substitutional N on an O site near the amorphous SiO2/amorphous InGaZnO4 interface, 1.3 Å into the amorphous InGaZnO4 from interface 1 by r²SCAN (remark: one site in one model; the glass itself may hold the carrier; the same calculation in HSE06 missed its lab check) → transition level above valence band of amorphous InGaZnO4 (0/-1) 1.31 eV
N_O with added H near the a-Al2O3/a-InGaZnO4 interface, 6.6 Å into the amorphous InGaZnO4 from interface 2 by TASK (remark: one site in one model; the passivant doesn't stay bonded at the defect; includes a wider rearrangement of the stack; an unsure charge correction; its depth differs with its charge; the same calculation in HSE06 missed its lab check) → transition level above valence band of amorphous InGaZnO4 (+6/0) 1.01 eV
interstitial O near the interface of amorphous HfO2 on amorphous InGaZnO4, 3.2 Å into the amorphous HfO2 from interface 2, bonded to 1 Hf + 1 O at charge +2, bonded to 1 Ga + 2 In + 1 Zn at charge -2 by HISS (remark: one site in one model; a metastable level in HSE06; the defect moves or rebonds away from this site; its depth differs with its charge; the same calculation in HSE06 missed its lab check) → transition level above valence band of amorphous InGaZnO4 (0/-1) 3.40 eV